{"formula": "Cl on the Si site at the Σ11 (113)[1-10] symmetric tilt grain boundary in fluorite NiSi2", "case": "substituted for Si where the boundary is most open, one solute atom per 0.72 nm² of grain boundary", "xc": "r2SCAN", "remark": "not checked against measurements", "solute binding energy relative to a substitutional site in bulk NiSi2, negative if bound [eV]": -1.93}
{"formula": "S substituting for Ni at the metastable form of the coincidence interface of Si-terminated NiSi2(111) with N-terminated TiN(111)", "case": "solute at the most compressed of the Ni sites, 0.88 nm² of interface per solute, matching 7:12 surface unit cells, rotated 10.9°, TiN at -2.8% and -2.8% strain", "xc": "r2SCAN", "remark": "not checked against measurements; an idealized interface, with no sites tried inside the TiN; the clean interface may be only metastable; the solute relaxes over 1 Å off that site", "solute binding energy relative to a substitutional site in bulk NiSi2, negative if bound [eV]": -2.23}